DFT results

HSE06 gives hexagonal RbMo₃Te₃ (space group P6₃/m) a calculated gap between filled and empty levels of 0.000 eV.
r²SCAN gives Ga substituting for Si (next to 3 Si and 1 Sn) in SnSi7 (space group P-43m) (1 in 28) a calculated gap between filled and empty levels of 0.000 eV.
HSE06@PBE predicts that a neutral germanium vacancy in alpha-quartz germanium(IV) oxide (space group P3₂21) (27-atom supercell) has a calculated gap between filled and empty levels of 2.251 eV, a net spin moment of the cell of 4 μB and a largest spin moment on one atom of 0.625 μB.
PBE predicts that Ge substituting for Ga (site 3 of 5) in Ga5AlP3Sb3 (space group P3m1) (20% Ge) has a calculated gap between filled and empty levels of 0.000 eV.
PBE gives a substitutional aluminum impurity at the zinc site (site 1 of 2) in trigonal Mg₃CdZn₂O₆ (space group P3m1) (1 out of 6) a calculated gap between filled and empty levels of 0.000 eV.
PW91 gives a neutral tin vacancy (site 6 of 7) in trigonal ordered Sn₀.₈₇₅Si₀.₁₂₅ (space group P3m1) (32-atom supercell) a calculated gap between filled and empty levels of 0.000 eV.
HSE03 gives Sb substituting for Mo (site 2 of 2) in WMoS2Se2 (space group Pm) (1 in 4) (remark: doubtful: the step to a band edge, which was taken from another method's bands, may not hold here) a calculated gap between filled and empty levels of 0.000 eV.
LDA gives Ga substituting for Pb in Pb2Bi2Te5 (space group P-3m1) (12.5% Ga) a calculated gap between filled and empty levels of 0.000 eV.
vdW-DF predicts that Cd3S2Te (space group P3m1) (under -3% of biaxial strain in the (0001) plane (on the ordered crystal's own axes)) has a calculated gap between filled and empty levels of 0.000 eV.
PBEsol+U gives monoclinic HfTi₂VO₈ (space group Pm) a calculated gap between filled and empty levels of 1.766 eV.
SCAN gives the neutral tellurium self-interstitial in hexagonal ordered W₀.₅Mo₀.₅Te₂ (space group P6̄m2) (24-atom supercell) a calculated gap between filled and empty levels of 0.000 eV.
HSE06+D3(BJ) gives a neutral Al-on-P antisite (site 7 of 8) in In3Al5P8 (space group Cm) (32-atom cell) a calculated gap between filled and empty levels of 0.000 eV.
LDA predicts that a substitutional aluminum impurity at the tin site (next to 3 S and 3 Se) in trigonal TiSn₂S₄Se₂ (space group P3m1) (12.5% Al doping) has a calculated gap between filled and empty levels of 0.000 eV.
PBE predicts that a neutral arsenic vacancy in monoclinic Al₃As₂Sb (space group Cm) (30-atom supercell) has a calculated gap between filled and empty levels of 0.000 eV.
HSE06 gives a neutral carbon antisite on the aluminum site (4-fold site) in rhombohedral tetraaluminium tricarbide (space group R3̄m) (28-atom supercell at -1.5% (0001) epitaxial strain) a calculated gap between filled and empty levels of 0.304 eV and a largest spin moment on one atom of 0.305 μB.
PBE predicts that a substitutional bismuth impurity at the sulfur site in trigonal SnGe₂SSe₂ (space group P3m1) (1 out of 4) has a calculated gap between filled and empty levels of 0.000 eV.
PBE predicts that a neutral antimony antisite on the phosphorus site in tetragonal ordered GaP₀.₅Sb₀.₅ (space group P4̄m2) (32-atom supercell) has a calculated gap between filled and empty levels of 0.071 eV.
r²SCAN gives a neutral germanium vacancy (next to 3 Ge and 1 Si) in trigonal SnGeSi (space group P3m1) (36-atom supercell) a calculated gap between filled and empty levels of 0.000 eV.
PBEsol0 predicts that a neutral As-on-P antisite in Al2PAs (space group R3m) (under +1.2% of biaxial strain in the (0001) plane ({111} on the underlying cubic axes), 52-atom cell) (remark: doubtful) has a calculated gap between filled and empty levels of 2.934 eV.
PBE+D3 predicts that a substitutional tellurium impurity at the arsenic site (site 1 of 3) in monoclinic ordered GaAs₀.₆Sb₀.₄ (space group Cm) (1 out of 9) has a calculated gap between filled and empty levels of 0.000 eV.
HSE06 gives the neutral titanium self-interstitial in orthorhombic TiP₂S₆ (space group Fdd2) (36-atom supercell) a calculated gap between filled and empty levels of 0.820 eV, a net spin moment of the cell of 2 μB and a largest spin moment on one atom of 1.065 μB.
PBEsol predicts that As2SbTe3 (space group P3m1) has a calculated gap between filled and empty levels of 0.072 eV.
optB88-vdW predicts that a substitutional hafnium impurity at the zirconium site in tetragonal ZrGeTe (space group P4/nmm) (12.5% Hf doping) has a calculated gap between filled and empty levels of 0.000 eV.
B3LYP gives a substitutional gallium impurity at the carbon site (site 2 of 2) in monoclinic GeC₃O₈ (space group C2) (1 out of 6) a calculated gap between filled and empty levels of 0.000 eV, a net spin moment of the cell of 1 μB and a largest spin moment on one atom of 0.221 μB.